Simulation summary

When a Zn dopant on an Al site neighboring a La dopant on an Al site (Zn_Al–La_Al) in alpha-Al2O3 (space group R-3c) (charge 0, spin 1/2, about C1 symmetry, nucleus: O with 2 Al at 1.87 to 1.91 Å, 1 Zn at 2.06 Å, 1 O at 2.14 Å and 1 La at 2.19 Å, 2.14 Å from the atom with the most spin) is calculated with HSE, the PAW-sphere p spin population of the atom is 0.304 electrons.
We ran HSE on a Te dopant on an O site (Te_O) in monoclinic HfO2 (space group P2_1/c) (charge +1, spin 1/2, on the O site with 3 Hf at a mean 2.08 Å, about C1 symmetry, nucleus: O with 3 Hf at 2.04 to 2.29 Å, 2.63 Å from the atom with the most spin) (remark: this charge is never the stable one) and found that its PAW-sphere p spin population of the atom is 0.083 electrons.
We ran HSE on Ca on Ga's site in wurtzite GaN (space group P63mc) (charge 0, spin 1/2, about Cs symmetry, nucleus: N with 3 Ga at 1.96 to 1.98 Å and 1 Ca at 2.26 Å, with the most spin) and found that its PAW-sphere p spin population of the atom is 0.505 electrons.
We ran HSE on a Ti dopant on a Zr site neighboring a F dopant on an O site (Ti_Zr–F_O) in monoclinic ZrO2 (charge -1, spin 1, on the O site with 3 Zr at a mean 2.09 Å, about C1 symmetry, nucleus: O with 3 Zr at 2.12 to 2.20 Å and 1 Ti at 2.24 Å, 2.24 Å from the atom with the most spin) and found that its PAW-sphere p spin population of the atom is 0.002 electrons.